HSEsol gives a Cu-for-Au substitution in Ti<sub>6</sub>PtAu (Pm-3, #200) (1/4 substitution) a DOS near E<sub>F</sub> (about ±0.4 eV) of 0.773 states/eV per atom.
PBEsol gives an Al-for-B substitution in YRh<sub>4</sub>B<sub>4</sub> (P4<sub>2</sub>/nmc, #137) (1/16 substitution) a DOS near E<sub>F</sub> (about ±0.4 eV) of 0.402 states/eV per atom.
v2-sregTM gives a W-for-Ta substitution (next to 5 As, 3 P and 3 Ta) in Ta<sub>3</sub>MoAs<sub>4</sub>P<sub>4</sub> (Cm, #8) (1/9 substitution) a DOS near E<sub>F</sub> (about ±0.4 eV) of 0.354 states/eV per atom.
HSE06 predicts that HfCu<sub>8</sub>In<sub>3</sub> (P1, #1) has a DOS near E<sub>F</sub> (about ±0.4 eV) of 0.206 states/eV per atom.
PBEsol predicts that an Al-for-Ti substitution in Ti<sub>2</sub>Ag (I4/mmm, #139) (1/18 substitution) has a DOS near E<sub>F</sub> (about ±0.4 eV) of 0.760 states/eV per atom.
HSE06 gives Cd substituting for Ag in SrAg2Al5 (Immm) (1 in 8) a DOS near E<sub>F</sub> (about ±0.4 eV) of 0.260 states/eV per atom.
LDA gives a Cl-for-C substitution in V<sub>2</sub>AlC MAX phase (1/8 substitution) a DOS near E<sub>F</sub> (about ±0.4 eV) of 0.608 states/eV per atom.
PBEsol gives a Zr-for-Hf substitution in HfTi<sub>4</sub>C<sub>5</sub> (R-3m, #166) (1/4 substitution) a DOS near E<sub>F</sub> (about ±0.4 eV) of 0.164 states/eV per atom.
LDA predicts that full-Heusler MnFe<sub>2</sub>Si has a DOS near E<sub>F</sub> (about ±0.4 eV) of 0.876 states/eV per atom, a spin polarization near the Fermi level of 79.59 % and a maximum atom-resolved spin moment of 2.257 μ_B.
HSE06 predicts that a neutral vanadium self-interstitial in Ba<sub>3</sub>Hf<sub>2</sub>VO<sub>9</sub> (P-3m1, #164) (calculated in a cell of 30 atoms) (remark: doubtful) has a DOS near E<sub>F</sub> (about ±0.4 eV) of 0.006 states/eV per atom.
HSE06+D3(BJ) predicts that NbWMoS6 (P3m1) has a DOS near E<sub>F</sub> (about ±0.4 eV) of 0.209 states/eV per atom.
HSE12 predicts that NbMn<sub>4</sub>In (F-43m, #216) has a DOS near E<sub>F</sub> (about ±0.4 eV) of 0.275 states/eV per atom, a spin polarization near the Fermi level of 7.98 % and a maximum atom-resolved spin moment of 3.806 μ_B.
PBEsol gives a neutral C monovacancy (next to 3 Nb and 1 Si) in NbTi<sub>2</sub>Si<sub>2</sub>C<sub>5</sub> (P3m1, #156) (calculated in a cell of 30 atoms) a DOS near E<sub>F</sub> (about ±0.4 eV) of 0.336 states/eV per atom.
r2SCAN gives a Ga-for-Sn substitution in HgSnBi<sub>2</sub> (Fm-3m, #225) (1/8 substitution) a DOS near E<sub>F</sub> (about ±0.4 eV) of 0.594 states/eV per atom.
PBEsol predicts that a neutral Co-on-Al antisite (next to 8 Ru) in Ru7CoAl8 (Cmmm) (32-atom cell) has a DOS near E<sub>F</sub> (about ±0.4 eV) of 0.801 states/eV per atom, a spin polarization near the Fermi level of -7.58 %, a net spin magnetic moment per cell of 1.537 μ_B and a maximum atom-resolved spin moment of 1.204 μ_B.
r2SCAN+rVV10 gives a neutral Mg-on-Ni antisite defect in Mg<sub>2</sub>Rh<sub>5</sub>NiB<sub>2</sub> (P4/mbm, #127) (calculated in a cell of 40 atoms) a DOS near E<sub>F</sub> (about ±0.4 eV) of 0.425 states/eV per atom, a spin polarization near the Fermi level of -16.24 %, a net spin magnetic moment per cell of 3.596 μ_B and a maximum atom-resolved spin moment of 0.963 μ_B.
HSEsol predicts that RuCu<sub>8</sub>Al<sub>3</sub> (P3m1, #156) has a DOS near E<sub>F</sub> (about ±0.4 eV) of 0.270 states/eV per atom.
PBEsol gives a Bi-for-Se substitution (next to 1 Sn and 2 Ta) in a sheet of TaSnSSe<sub>3</sub> (4.17% Bi doping) a DOS near E<sub>F</sub> (about ±0.4 eV) of 0.310 states/eV per atom.
HSE06 predicts that a neutral Al vacancy (next to 6 Al and 6 Ta) in TaCrAlC (P-6m2) (32-atom cell) has a DOS near E<sub>F</sub> (about ±0.4 eV) of 0.282 states/eV per atom, a spin polarization near the Fermi level of 17.72 % and a maximum atom-resolved spin moment of 2.101 μ_B.
LDA predicts that a neutral Zn monovacancy in Ti<sub>4</sub>ZnGe<sub>7</sub> (I-4m2, #119) (calculated in a cell of 48 atoms) has a DOS near E<sub>F</sub> (about ±0.4 eV) of 0.453 states/eV per atom.
r2SCAN gives a B-for-S substitution in rock-salt ScS (6.25% B doping) a DOS near E<sub>F</sub> (about ±0.4 eV) of 0.507 states/eV per atom.
vdW-DF2 predicts that a P-for-Te substitution (site 1 of 2) in Y<sub>8</sub>GaTe<sub>4</sub>S<sub>3</sub> (R-3m, #166) (1/8 substitution) has a DOS near E<sub>F</sub> (about ±0.4 eV) of 0.405 states/eV per atom.
PBEsol predicts that La6Rh11PtGa3As9 (C222) has a DOS near E<sub>F</sub> (about ±0.4 eV) of 0.654 states/eV per atom.
BEEF-vdW predicts that a Ga-for-Ta substitution (site 1 of 3) in TaSe<sub>2</sub> (P-6m2, #187) (6.25% Ga doping) has a DOS near E<sub>F</sub> (about ±0.4 eV) of 0.639 states/eV per atom.
BEEF-vdW gives VMoN<sub>2</sub> (P-6m2, #187) a DOS near E<sub>F</sub> (about ±0.4 eV) of 0.470 states/eV per atom.
HSE06 gives a neutral Ti monovacancy (next to 8 Ru) in Ti<sub>5</sub>Ru<sub>8</sub>Al<sub>3</sub> (P2/m, #10) (calculated in a cell of 32 atoms) a DOS near E<sub>F</sub> (about ±0.4 eV) of 0.440 states/eV per atom.
AM05 gives neutral C at an interstitial site in SrPtGa (P-6m2, #187) (calculated in a cell of 24 atoms) a DOS near E<sub>F</sub> (about ±0.4 eV) of 0.623 states/eV per atom.
r2SCAN-L predicts that a N-for-C substitution (site 2 of 2) in Hf<sub>4</sub>Ti<sub>2</sub>Al<sub>3</sub>C<sub>3</sub> (C2/c, #15) (1/6 substitution) has a DOS near E<sub>F</sub> (about ±0.4 eV) of 0.358 states/eV per atom.
PBEsol gives La<sub>6</sub>AsS<sub>5</sub> (C2/m, #12) a DOS near E<sub>F</sub> (about ±0.4 eV) of 0.483 states/eV per atom.
AM05 predicts that YPd5Si (P4/mmm) has a DOS near E<sub>F</sub> (about ±0.4 eV) of 0.179 states/eV per atom.
r2SCAN predicts that a neutral Sc monovacancy in Sc<sub>4</sub>TiAs<sub>5</sub> (I4/m, #87) (calculated in a cell of 40 atoms) has a DOS near E<sub>F</sub> (about ±0.4 eV) of 0.224 states/eV per atom.
HISS gives a neutral H interstitial in Sn5Si2Ge7 (R3m) (42-atom cell) a DOS near E<sub>F</sub> (about ±0.4 eV) of 0.088 states/eV per atom.